Calculated properties

DFT-r2SCAN run on SrPdGa3 (#63), (110)-oriented surface, outermost layer Pd, subsurface Sr finished: vacuum work function = 3.58 eV
DFT-r2SCAN run on Sm3Ir (Pnma), (100) surface, ending in 2 Sm over Ir finished: vacuum work function = 2.69 eV
DFT-r2SCAN run on SrMg11Ag (#12), (010)-oriented surface, outermost layer SrMgAg, subsurface 2 Mg finished: vacuum work function = 3.04 eV
DFT-r2SCAN run on InTaS2 (#187), (10-13)-oriented surface, outermost layer Ta, subsurface InS2 finished: vacuum work function = 4.68 eV